DFT results

According to PET-OMat-S (machine-learned potential), Sb₂Al₂P₃As (P3m1, no. 156) has a formation energy of -0.07 eV per atom. According to DFT (r2SCAN), LuAuGe (P63mc) has a formation energy of -0.83 eV per atom. At the DFT-PBE level, ZrHfB₂ (P4/mmm, no. 123) shows a formation energy of -0.40 eV per atom. At the DFT (r2SCAN) level, Zn₂CaO₃ (I4/mmm, no. 139) shows a formation energy of -2.05 eV per atom. According to DFT (LDA), HgPb₂Te₃ (P-3m1, no. 164) has a formation energy of -0.24 eV per atom. At the DFT (LDA) level, MoVTiC₂ (R3m, no. 160) (remark: doubtful: it includes the strain energy of another functional's geometry) shows a formation energy of -0.54 eV per atom. According to DFT-PBEsol, β-brass (ZnCu) (Pm-3m, no. 221) has a formation energy of -0.10 eV per atom. As measured, it has a formation enthalpy of -23.45 kJ/mol, or -0.1215 eV/atom (β′, 298 K). At the DFT (LDA) level, TaRb₃O₈ (I-42m, no. 121) shows a formation energy of -1.73 eV per atom. At the DFT-PBEsol level, MoTiSiC (P6₃mc, no. 186) shows a formation energy of -0.63 eV per atom. At the DFT-PBEsol level, VTiB₂ (P4/mmm, no. 123) shows a formation energy of -0.40 eV per atom. At the WC level, NbHfN₂ (P-6m2, no. 187) shows a formation energy of -1.79 eV per atom. According to DFT-PBE, MoZrN₂ (P-6m2, no. 187) has a formation energy of -0.86 eV per atom.